{"compound": "Ca₄Al₆O₁₃", "space_group": "I-43m, No. 217", "system": "substitutional N on the O site (N_O) (3-fold site), 3.85% N substitution", "method": "PBEsol", "cell spin magnetic moment [Bohr magnetons]": 1, "largest atomic spin magnetic moment [Bohr magnetons]": 0.566}
{"compound": "Zr₂GeSiO₈", "space_group": "I-4, No. 82", "system": "neutral missing Zr atom (v_Zr) (site 1 of 2), supercell of 24 atoms", "method": "RPBE", "cell spin magnetic moment [Bohr magnetons]": 4, "largest atomic spin magnetic moment [Bohr magnetons]": 0.504}
{"compound": "InGaAlAs₃", "space_group": "P3m1, No. 156", "system": "substitutional Zn on the Al site (Zn_Al) (site 2 of 2), 25% Zn substitution", "method": "r2SCAN", "remark": "doubtful", "cell spin magnetic moment [Bohr magnetons]": 0.328, "largest atomic spin magnetic moment [Bohr magnetons]": 0.084}
{"compound": "Mo₂SSe₃", "space_group": "P3m1, No. 156", "system": "substitutional Fe on the Mo site (Fe_Mo) (next to 6 Se), 1/8 substitution", "method": "PBE0", "remark": "doubtful", "cell spin magnetic moment [Bohr magnetons]": 2}
{"compound": "Na2TiMoO6", "space_group": "R3", "system": "Bi substituting for Ti, 1 in 4", "method": "LDA+U", "remark": "doubtful: the run may have ended in a false, metastable or unconverged electronic or spin state", "cell spin magnetic moment [Bohr magnetons]": 0.000, "largest atomic spin magnetic moment [Bohr magnetons]": 0.000}
{"compound": "Hf₂Ti₂VN₅", "space_group": "I4mm, No. 107", "system": "substitutional C on the N site (C_N) (next to 4 Hf and 2 Ti), 20% C substitution", "method": "LAK", "remark": "doubtful", "cell spin magnetic moment [Bohr magnetons]": 0.000, "largest atomic spin magnetic moment [Bohr magnetons]": 0.000}
{"compound": "ilmenite LiNbO₃", "system": "substitutional Hf on the Nb site (Hf_Nb), 1/8 substitution", "method": "PBEsol", "cell spin magnetic moment [Bohr magnetons]": 0.997, "largest atomic spin magnetic moment [Bohr magnetons]": 0.076}
{"compound": "Cd₂Zn₅O₇", "space_group": "R3m, No. 160", "system": "substitutional N on the O site (N_O) (site 5 of 7), 4.76% N substitution", "method": "LDA", "remark": "doubtful: the moment doesn't fit the electron count, so bands are partly filled on this k-mesh", "cell spin magnetic moment [Bohr magnetons]": 0.748, "largest atomic spin magnetic moment [Bohr magnetons]": 0.264}
{"compound": "In₂GaSb₃", "space_group": "I-4m2, No. 119", "system": "substitutional Cd on the Ga site (Cd_Ga), 1/5 substitution", "method": "PBE", "remark": "doubtful", "cell spin magnetic moment [Bohr magnetons]": 0.349, "largest atomic spin magnetic moment [Bohr magnetons]": 0.018}
{"compound": "2H-WSe2", "space_group": "P63/mmc", "system": "Br substituting for Se, under +1% of biaxial strain in the (0001) plane, 6.25% Br", "method": "r2SCAN+rVV10", "remark": "doubtful", "cell spin magnetic moment [Bohr magnetons]": 0.125, "largest atomic spin magnetic moment [Bohr magnetons]": 0.038}
{"compound": "BiSbSeTe2", "system": "Pb substituting for Bi in a sheet, 1 in 4", "method": "PW91", "remark": "doubtful: the moment doesn't fit the electron count, so bands are partly filled on this k-mesh", "cell spin magnetic moment [Bohr magnetons]": 0.785, "largest atomic spin magnetic moment [Bohr magnetons]": 0.059}
{"compound": "Al₂BAs₃", "space_group": "P3m1, No. 156", "system": "neutral As on the Al site (As_Al) (site 2 of 2), supercell of 24 atoms", "method": "PBE", "remark": "doubtful", "cell spin magnetic moment [Bohr magnetons]": 0.215, "largest atomic spin magnetic moment [Bohr magnetons]": 0.025}
{"compound": "ZnGeN2", "space_group": "P3m1", "system": "Sb substituting for Ge, 1 in 9", "method": "LDA", "remark": "doubtful: the moment doesn't fit the electron count, so bands are partly filled on this k-mesh", "cell spin magnetic moment [Bohr magnetons]": 0.555, "largest atomic spin magnetic moment [Bohr magnetons]": 0.125}
{"compound": "α-BeCl2", "space_group": "Ibam", "system": "neutral Be vacancy, 30-atom cell", "method": "rev-vdW-DF2", "cell spin magnetic moment [Bohr magnetons]": 2, "largest atomic spin magnetic moment [Bohr magnetons]": 0.367}
{"compound": "MgZnSe2", "space_group": "R3m", "system": "neutral Zn vacancy, 28-atom cell", "method": "PBE", "remark": "doubtful: the moment doesn't fit the electron count, so bands are partly filled on this k-mesh", "cell spin magnetic moment [Bohr magnetons]": 1.804, "largest atomic spin magnetic moment [Bohr magnetons]": 0.135}
{"compound": "YAlO₃", "space_group": "Imma, No. 74", "system": "neutral interstitial Li (Liᵢ), supercell of 40 atoms", "method": "LDA", "remark": "doubtful: the moment doesn't fit the electron count, so bands are partly filled on this k-mesh", "cell spin magnetic moment [Bohr magnetons]": 0.836, "largest atomic spin magnetic moment [Bohr magnetons]": 0.186}
{"compound": "alpha-cristobalite SiO₂", "system": "neutral interstitial F (Fᵢ), supercell of 24 atoms", "method": "PBE", "cell spin magnetic moment [Bohr magnetons]": 1, "largest atomic spin magnetic moment [Bohr magnetons]": 0.176}
{"compound": "MnO", "space_group": "R-3m, No. 166", "system": "neutral native O interstitial (Oᵢ), biaxial ε_∥ = +4.5% on (0001), 32 atoms/cell", "method": "r2SCAN", "cell spin magnetic moment [Bohr magnetons]": 0.000, "largest atomic spin magnetic moment [Bohr magnetons]": 4.105}
{"compound": "anatase-type ZrO₂", "space_group": "I4₁/amd, No. 141", "system": "substitutional P on the O site (P_O), 1/20 substitution", "method": "r2SCAN", "cell spin magnetic moment [Bohr magnetons]": 1, "largest atomic spin magnetic moment [Bohr magnetons]": 0.402}
{"compound": "MgHgSeTe", "space_group": "R3m, No. 160", "system": "substitutional Tl on the Hg site (Tl_Hg), 14.3% Tl substitution", "method": "PBEsol", "remark": "doubtful: the moment doesn't fit the electron count, so bands are partly filled on this k-mesh", "cell spin magnetic moment [Bohr magnetons]": 0.557, "largest atomic spin magnetic moment [Bohr magnetons]": 0.080}
{"compound": "Ge₂As₂Te₅", "space_group": "P-3m1, No. 164", "system": "substitutional B on the Ge site (B_Ge), 1/8 substitution", "method": "HSE06", "remark": "doubtful", "cell spin magnetic moment [Bohr magnetons]": 0.500, "largest atomic spin magnetic moment [Bohr magnetons]": 0.111}
{"compound": "ilmenite-type LiAsO₃", "system": "substitutional N on the O site (N_O), 1/24 substitution", "method": "r2SCAN", "cell spin magnetic moment [Bohr magnetons]": 1, "largest atomic spin magnetic moment [Bohr magnetons]": 0.615}
{"compound": "Al₈P₃As₅", "space_group": "R3m, No. 160", "system": "neutral missing Al atom (v_Al) (site 3 of 8), supercell of 48 atoms", "method": "PBE", "remark": "doubtful: the moment doesn't fit the electron count, so bands are partly filled on this k-mesh", "cell spin magnetic moment [Bohr magnetons]": 1.676, "largest atomic spin magnetic moment [Bohr magnetons]": 0.398}
{"compound": "In2GaAlO6", "space_group": "P-6m2", "system": "neutral In vacancy, 30-atom cell", "method": "PBEsol", "cell spin magnetic moment [Bohr magnetons]": 3.001, "largest atomic spin magnetic moment [Bohr magnetons]": 0.299}